Computed values

the (111) twin boundary in β-Ga2O3 by r2SCAN => shortest Ga-Ga distance 2.89 Å, shortest Ga-O distance 1.81 Å, shortest O-O distance 2.53 Å